First-principles data

HSE12s+SOC run on BaAu₂GaGe(1 0 0) surface (space group P4/nmm, No. 129), 6.9 Å slab (remark: doubtful: it includes the strain energy of another functional's geometry) finished: surface energy σ = 0.75 J m⁻²
mBEEF run on CuAl2Se3I (space group Cm), (010) surface, 9.7 Å film (remark: doubtful: it includes the strain energy of another functional's geometry) finished: surface energy σ = 0.43 J m⁻²
r2SCAN run on Fe2Co (space group Fmmm), (001) surface, 5.9 Å film (remark: doubtful: it includes the strain energy of another functional's geometry) finished: surface energy σ = 2.66 J m⁻²
LDA run on Hf₄RuRh₃(1 0 0) surface (space group I4/mmm, No. 139), 11.3 Å slab (remark: doubtful: it includes the strain energy of another functional's geometry) finished: surface energy σ = 2.18 J m⁻²
r2SCAN+SOC run on CaLaZn (space group I4mm), (110) surface, 10.2 Å film (remark: doubtful: it includes the strain energy of another functional's geometry) finished: surface energy σ = 0.72 J m⁻²
PET-OMAD-S (machine-learned potential) run on BiTeS(0 1 0) surface (space group C2/m, No. 12), 6.4 Å slab finished: surface energy σ = 0.45 J m⁻²
MS-PBEl run on BaPdSn (space group P213), (001) surface, 10.6 Å film (remark: doubtful: it includes the strain energy of another functional's geometry) finished: surface energy σ = 0.73 J m⁻²
MACE-MPA-0 (machine-learned potential) run on CrAsSe(0 0 1) surface (space group P2₁3, No. 198), 6.0 Å slab (remark: doubtful) finished: surface energy σ = 0.23 J m⁻²
r2SCAN run on Co₂Sb₃(101̄1) surface (space group R3̄c, No. 167), 7.9 Å slab finished: surface energy σ = 1.18 J m⁻²
r2SCAN+D3(BJ) run on CuNb₂O₆(1 0 0) surface (space group P1̄, No. 2), 14.6 Å slab (remark: not the ground state; doubtful: it includes the strain energy of another functional's geometry) finished: surface energy σ = 1.01 J m⁻²
MEAM (force field) run on Nb₂Fe(1 0 0) surface (space group I4/mcm, No. 140), 6.0 Å slab finished: surface energy σ = 2.02 J m⁻²
r2SCAN run on BaO₃(0 1 0) surface (space group Aea2, No. 41), 3.6 Å slab finished: surface energy σ = 0.47 J m⁻²
LDA run on FeCoSb₄(1 1 0) surface (space group P2/m, No. 10), 8.4 Å slab (remark: doubtful: it includes the strain energy of another functional's geometry) finished: surface energy σ = 1.12 J m⁻²
r2SCAN run on KGdS₂(112̄0) surface (space group R3̄m, No. 166), 6.1 Å slab (remark: doubtful: it includes the strain energy of another functional's geometry) finished: surface energy σ = 0.84 J m⁻²
BLYP run on ordered ZrIn₀.₅Al₀.₅(1 0 0) surface (space group I4̄m2, No. 119), 6.2 Å slab (remark: doubtful: it includes the strain energy of another functional's geometry) finished: surface energy σ = 1.09 J m⁻²
PBEsol run on K₂VBr₆(0 0 1) surface (space group C2/m, No. 12), 5.9 Å slab finished: surface energy σ = 0.07 J m⁻²